Q: What does RPBE//rev-vdW-DF2 give for the reaction SiHOH* → SiOH* + H* on Mo(110) (remark: not checked against measurements)?
A: The reaction energy (each species adsorbed separately) is -0.37 eV.

Q: What does optB88-vdW//rev-vdW-DF2 give for surface decomposition of CH<sub>2</sub>N* to CH<sub>2</sub>* + N* on the Si termination of Mo<sub>5</sub>Si<sub>3</sub>(110) (remark: not checked against measurements)?
A: The reaction energy (each species adsorbed separately) is -0.16 eV.

Task: estimate the ωB97M-V//r2SCAN+rVV10 result for the reaction FC6H4NH2 → C6H5FN* + H* (by N-H scission, opening one of the surface's Si-N bonds) on a-Si<sub>3</sub>N<sub>4</sub> surface bearing 4.3 NH<sub>2</sub> groups and 4.3 NH groups per nm² (1.16 nm² supercell) (remark: not checked against measurements; its edge-sharing tetrahedra may be unusually reactive; one patch of a glass that a learned potential made; the slab has a lower form).
Answer: reaction energy (from the separated reactants to the adsorbed products) -0.76 eV

Q: What does r2SCAN+rVV10 give for the reaction OH* + PhSH → SPh* + H2O (PhSH = benzenethiol) on non-crystalline Al<sub>2</sub>O<sub>3</sub> with 7.2 surface OH groups per square nanometer (1.11 nm² supercell) (remark: not checked against measurements; one patch of a glass that a learned potential made; the slab has a lower form)?
A: The reaction energy (from the separated reactants to the adsorbed products) is -0.49 eV, the reaction energy (from the separated reactants to the separated products) is 0.01 eV, the reaction energy (from the separated reactants to the separated products, with the surface annealed) is -0.12 eV and the desorption energy of the gaseous product is 0.50 eV.

Task: estimate the rev-vdW-DF2 result for CHCHCCO* dissociation into CHCHC* and CO* on Ir(111) (remark: not checked against measurements).
Answer: reaction energy (each species adsorbed separately) -0.89 eV

Task: estimate the rev-vdW-DF2 result for Al(C2H5)Cl2(a) → AlCl2(a) + C2H5(a), CoAl(110), Al/Co termination (remark: this method puts whole depositions too far uphill).
Answer: reaction energy (each species adsorbed separately) -0.26 eV

Task: estimate the optB88-vdW//rev-vdW-DF2 result for cyclo[CCCH<sub>2</sub>CH<sub>2</sub>CHCHCH<sub>2</sub>CH](ads) + O(ads) → cyclo[CCCH<sub>2</sub>CH<sub>2</sub>CCHCH<sub>2</sub>CH](ads) + OH(ads) on Rh(211) (remark: not checked against measurements).
Answer: reaction energy (each species adsorbed separately) 0.25 eV

Q: What does RPBE//rev-vdW-DF2 give for the reaction Ti(CH3NCH2)(N(CH3)2)2(Cp)* → Ti(N(CH3)2)2(Cp)* + CH3NCH2* on Al-terminated γ-TiAl(110) (remark: this method puts whole depositions too far uphill)?
A: The reaction energy (each species adsorbed separately) is -0.88 eV.

Task: estimate the r2SCAN+rVV10 result for the reaction Si-H + HF → Si-F + H2 of one molecule with one Si-H bond in silicon-rich hydrogenated amorphous silicon nitride (SiN:H) with 13% H (modelled as Si52N56H16) (at one 1.47 Å bond picked for a low transition state, with the attacked Si bonded to 1 H and 3 N, and the leaving H to 1 Si) (remark: this method missed its lab check on reaction energies; the glass is a bond-switching model).
Answer: reaction energy (from the free gas and the empty glass, with the by-product removed to the gas, negative if favourable) -1.45 eV

Q: What does r2SCAN on r2SCAN+rVV10 geometries give for the reaction Si-O + H2 → Si-H + H-O of one molecule with one Si-O bond in hydrogen-free silicon oxycarbide glass with 9 atomic percent carbon (simulated as Si<sub>42</sub>C<sub>10</sub>O<sub>64</sub>) (one representative site, d(Si–O) = 1.61 Å, ∠Si–O–Si = 121°, attacked Si bound to 4 O, leaving O to 2 Si) (remark: the same calculation in r2SCAN+rVV10 missed its lab check on reaction energies; the glass is a bond-switching model; the attacked bond doesn't fully break)?
A: The reaction energy (from the free gas and the empty glass, negative if favourable) is 1.72 eV.

Q: What does r2SCAN+rVV10 give for the reaction Ru(tmm)(CO)3 → Ru(tmm)(CO)2* + CO* (Ru(tmm)(CO)3 = tricarbonyl(trimethylenemethane)ruthenium) at a full inhibitor layer of (dimethylamino)trimethylsilane (bound by SiMe3(NMe2) → SiC5H14N* + ½ H2; 1.9 per nm²) on clean Ru(0001) surface (1.57 nm² supercell) (remark: not checked against measurements; the inhibitors move aside, over an unknown barrier)?
A: The reaction energy (from the separated reactants to the adsorbed products) is -2.77 eV.

Task: estimate the ωB97M-V//r2SCAN+rVV10 with a CCSD(T) cluster correction result for the etch step (*Si)SiH(OH)2 → *SiH + Si(OH)2(g) (Si(OH)2 leaving) on Si(111) with every top Si atom bearing a single H (1.15 nm² surface cell) (remark: r2SCAN+rVV10 missed its lab check on desorption).
Answer: reaction energy (to the separated products) 1.63 eV and desorption energy of the gaseous product 0.21 eV

Task: estimate the optB88-vdW//rev-vdW-DF2 result for CH<sub>3</sub>CH(CH<sub>3</sub>)CH<sub>3</sub>* → CH<sub>3</sub>C(CH<sub>3</sub>)CH<sub>3</sub>* + H* on the Mo/N-terminated β-Mo<sub>2</sub>N(001) surface (remark: not checked against measurements).
Answer: reaction energy (each species adsorbed separately) 0.03 eV

Task: estimate the r2SCAN+rVV10//rev-vdW-DF2 result for the reaction Ni(iPr-amd)2* → Ni(CH3CH(CH3)NC(CH2)NCH(CH3)CH3)(iPr-amd)* + H* on Si-terminated NiSi2(111) (iPr-amd: N,N'-diisopropylacetamidinate) (remark: this method puts whole depositions too far uphill).
Answer: reaction energy (each species adsorbed separately) -0.71 eV

Q: What does RPBE//rev-vdW-DF2 give for detachment of C<sub>2</sub>H<sub>4</sub> from surface-bound W(C<sub>2</sub>H<sub>4</sub>), with both C<sub>2</sub>H<sub>4</sub> and W staying adsorbed, on W(110) (remark: this method puts whole depositions too far uphill)?
A: The reaction energy (each species adsorbed separately) is -0.16 eV.

Task: estimate the optB88-vdW//rev-vdW-DF2 result for the reaction NiCl2* → NiCl* + Cl* on Ni-terminated δ-Ni2Si(100) (axes b < a < c) (remark: this method puts whole depositions too far uphill).
Answer: reaction energy (each species adsorbed separately) -0.13 eV

Q: What does optB88-vdW//rev-vdW-DF2 give for CH<sub>2</sub>C* → CHC* + H* on the Al-terminated θ-CuAl<sub>2</sub>(001) surface (remark: not checked against measurements; the surface itself rearranges)?
A: The reaction energy (each species adsorbed separately) is 0.76 eV.

Q: What does HSE06-D3(BJ)//r2SCAN+rVV10 give for the reaction O-[C3H9Si]* + Hf(OiPr)4 → O-Hf(OiPr)3* + [C3H9Si]OiPr (Hf(OiPr)4 = tetraisopropoxohafnium) at a full inhibitor layer of (dimethylamino)trimethylsilane (bound by SiMe3(NMe2) + H* → SiC3H9* + C2H7N; 2.8 per nm²), less one molecule per cell, on amorphous SiO2 with 4.1 OH per nm² (1.45 nm² cell) (remark: not checked against measurements; one patch of a glass that a learned potential made; the slab has a lower form)?
A: The reaction energy (from the separated reactants to the adsorbed products) is -0.69 eV and the reaction energy (from the separated reactants to the separated products) is -0.65 eV.

Task: estimate the HSE06-D3(BJ)//r2SCAN+rVV10 result for the reaction O-H* + HfCl4 → O-HfCl3* + HCl at a full inhibitor layer of butanethiol (bound by BuSH + OH* → C4H9S* + H2O; 3.1 per nm²), less one molecule per cell, on non-crystalline Ta<sub>2</sub>O<sub>5</sub> with 4.7 surface OH groups per square nanometer (1.27 nm² supercell) (remark: not checked against measurements; one patch of a glass that a learned potential made; the separated products may be too high; the slab has a lower form).
Answer: reaction energy (from the separated reactants to the separated products) -0.94 eV

Task: estimate the rev-vdW-DF2//r2SCAN+rVV10 result for the reaction [CHO2]* + HfCp(NMe2)3 → NMe2* + [CHO2]Hf(C5H5)(NMe2)2* (HfCp(NMe2)3 = (cyclopentadienyl)tris(dimethylamido)hafnium) at a full inhibitor layer of HCOOH (bound by HCOOH → CHO2* + ½ H2; 6.7 per nm²) on bare Cu(111) (1.48 nm² cell) (remark: not checked against measurements; a surface atom is drawn up, over an unknown barrier).
Answer: reaction energy (from the separated reactants to the adsorbed products) 0.01 eV

Task: estimate the rev-vdW-DF2 result for the loss of one H atom from adsorbed CoH(PF<sub>3</sub>)<sub>2</sub> to the Co/Si-terminated CoSi(100) surface, leaving Co(PF<sub>3</sub>)<sub>2</sub>* and H* (remark: this method puts whole depositions too far uphill; a bond is so stretched that an adsorbate may be little more than its pieces).
Answer: reaction energy (each species adsorbed separately) 0.19 eV

Q: What does optB88-vdW//rev-vdW-DF2 give for the reaction Ni(CH2CHCH2)(Cp)* + H* → Ni(CH2CHCH2)* + CpH* on Al/Ni-terminated NiAl(110) (remark: this method puts whole depositions too far uphill)?
A: The reaction energy (each species adsorbed separately) is -0.47 eV.

Q: What does rev-vdW-DF2//r2SCAN+rVV10 give for the reaction MoOCl4 → MoOCl3* + Cl* on non-crystalline TiO<sub>2</sub> with 4.1 surface OH groups per square nanometer (1.46 nm² supercell) (remark: not checked against measurements; one patch of a glass that a learned potential made)?
A: The reaction energy (from the separated reactants to the adsorbed products) is -1.31 eV.

Q: What does HSE06-D3(BJ)//r2SCAN+rVV10 give for the reaction Cl* + H* → HCl(g) (recombinative desorption) at the two atoms of one dimer (Si-Cl and Si-H) on otherwise adsorbate-free Ge(001)-(2×1) capped by one monolayer of Si (2.56 nm² surface cell) (remark: not checked against measurements)?
A: The reaction energy (to the separated products) is 2.85 eV, the reaction energy (to the adsorbed products, before desorption) is 2.69 eV and the desorption energy of the gaseous product is 0.17 eV.